Formula  System  Theory  Remark  ΔRA relative to the clean boundary [fΩ m²]  Areal resistance [fΩ m²]  Mean electron reflectivity [%]  Area-normalised Landauer conductance, G/A [×10¹⁵ S/m²]
Ta at the Σ19 symmetric tilt GB in fcc Cu with boundary plane (331) and tilt axis [1-10]  on Cu sites, solute coverage 3.59 atoms/nm²  PBEsol + Landauer transport  the same calculation in r2SCAN missed its lab check on pure metals' clean boundaries; may not be converged  0.342  0.594  40.7  0.6864
bcc-Mo Σ17(530)[001] STGB (solute: Ag)  on Mo sites, solute coverage 3.46 atoms/nm²  r2SCAN + Landauer transport  this method missed its lab check on pure metals' clean boundaries; may not be converged  0.065  0.925  52.6  0.5685
O at the Σ3 (112)[1-10] CTB in BCC W  interstitial segregant, 8.13 atoms/nm² of boundary  PBEsol + Landauer transport  the same calculation in r2SCAN missed its lab check on pure metals' clean boundaries; may not be converged  0.603  1.57  59.0  0.3768
Σ7(321)[-111] symmetric tilt GB of CsCl-type NiAl with Ti replacing Ni  1.09 solutes per nm² of boundary  LAK + Landauer transport  the same calculation in r2SCAN missed its lab check on pure metals' clean boundaries; may not be converged  0.184  0.975  50.4  0.5171
Ta_Ru substitution at the Σ3 (111)[1-10] STGB in CsCl-type RuAl  6.49 solutes per nm² of boundary  PBEsol + Landauer transport  the same calculation in r2SCAN missed its lab check on pure metals' clean boundaries; may not be converged  1.74  3.23  81.7  0.2528
Si at the Σ3 (111)[1-10] symmetric tilt grain boundary (coherent twin) in fcc Al  substituting for Al, 1.21 solute atoms per nm²  LAK + Landauer transport  the same calculation in r2SCAN missed its lab check on pure metals' clean boundaries; the solute hardly binds there; the solute's site lies off the boundary plane; may not be converged  0.038  0.172  19.1  1.110
Co on the Sc site at the Σ11 (113)[1-10] symmetric tilt GB in L1_2 Al3Sc  0.9 solutes per nm² of boundary  r2SCAN + Landauer transport  this method missed its lab check on pure metals' clean boundaries; the functionals differ widely on the added resistance; what a magnetic solute adds depends strongly on the functional; the functionals differ on the solute's moment; may not be converged  -0.14  1.60  47.8  0.2985
Sn at the coherent twin boundary of a Σ3 (111)[1-10] symmetric tilt bicrystal of fcc Ir  on Ir sites, solute coverage 3.12 atoms/nm²  r2SCAN + Landauer transport  this method missed its lab check on pure metals' clean boundaries; may not be converged  0.26  0.358  40.3  1.127
Ru on the Co site at the Σ9 (221)[1-10] symmetric tilt GB in CaF₂-type CoSi2  0.79 solutes per nm² of boundary  LAK + Landauer transport  the same calculation in r2SCAN missed its lab check on pure metals' clean boundaries; may not be converged  -0.12  1.94  61.0  0.3148
Al on the Ni site at the (111) twin boundary in MnP-type NiSi  0.88 solutes per nm² of boundary  LAK + Landauer transport  the same calculation in r2SCAN missed its lab check on pure metals' clean boundaries; may not be converged  -0.080  1.55  48.5  0.3128
substitutional Co (on Ti) at the (131) twin interface in Strukturbericht C54 TiSi2  1.37 solute atoms per square nanometre, a-axis shortest, c-axis longest  r2SCAN + Landauer transport  this method missed its lab check on pure metals' clean boundaries; may not be converged  0.050  2.00  55.5  0.2779
Cl at the Σ = 9 (114)[1-10] symmetric tilt grain boundary in fcc Rh  on Rh sites, solute coverage 3.26 atoms/nm²  PBEsol + Landauer transport  the same calculation in r2SCAN missed its lab check on pure metals' clean boundaries; the solute changed the boundary's structure; may not be converged; the boundary changed form in its last relaxation  0.11  0.529  55.5  1.048
Ag at the (20-21)[1-210] symmetric tilt grain boundary in hcp Ru  on Ru sites, solute coverage 1.39 atoms/nm²  PBEsol + Landauer transport  the same calculation in r2SCAN missed its lab check on pure metals' clean boundaries; may not be converged  0.065  0.537  44.5  0.8293